DFT results

monoclinic GaPtNiCa2 [Cm] by HSE06 hybrid DFT -> DOS within ~0.4 eV of E_F 0.376 states/eV per atom, mixing energy relative to Ca2Ni2Ga and Ca2Pt2Ga in the Immm structure -14.90 meV per atom
chalcopyrite ZnGeSb2 [I-42d] by TM -> formation energy per atom 0.1 eV/atom
tetragonal ScBaSi [P4/nmm] by DFT (PBEsol) -> ρ(300 K) 75 micro-ohm cm
BeZnGeSiAs4 [I-4] by PBEsol+SOC -> calculated minimum direct band gap 1.042 eV
cubic ZnCuYLa [F-43m], with the lattice vectors of LaYAgZn by DFT (PBEsol) -> min. optical phonon freq. at Γ (imag. as negative) 62.30 cm^-1
orthorhombic AlZnTi [Immm] by SCAN (remark: doubtful: it includes the strain energy of another functional's geometry) -> formation energy per atom -0.4 eV/atom
orthorhombic PbSi4C5 [Imm2] by r2SCAN meta-GGA -> volume 12 Å^3/atom
double perovskite MgBa2TeO6 by HSE06@PBE -> calculated minimum direct band gap 3.827 eV
tetragonal InSrBa2O [P4/mmm] by DFT (PBEsol) -> min. optical phonon freq. at Γ (imag. as negative) 51.47 cm^-1
orthorhombic Ge2Sn5C [Amm2] by HSE06 hybrid DFT -> calculated band gap 0.0 eV
Zr2CuH2 [I4/mmm] by DFT (PBEsol) -> formation energy per atom -0.4 eV/atom
monoclinic Ir5Ta [C2/m], with the lattice vectors of TaPt5 by DFT (PBEsol) -> min. optical phonon freq. at Γ (imag. as negative) 93.98 cm^-1
orthorhombic Sc4As3Se [Cmmm], with the lattice vectors of Sc4As3S by MS0 -> DOS within ~0.2 eV of E_F 0.215 states/eV per atom
tetragonal NbTi2B2 [P4/mbm], with the lattice vectors of Ti2VB2 by r2SCAN meta-GGA -> calculated band gap 0.0 eV
monoclinic Cd2C3 [C2/m], with the lattice vectors of Mg2C3 by r2SCAN meta-GGA (remark: without LO-TO splitting) -> highest-frequency Γ mode without LO–TO splitting 1757 cm^-1
rhombohedral Bi2Zn3Sr3AsH3 [R3] by DFT (PBEsol) -> polycrystalline longitudinal sound velocity 3.729 km s⁻¹, aggregate shear-wave velocity V_S 2.233 km s⁻¹, Debye characteristic temperature from elastic data 269.1 K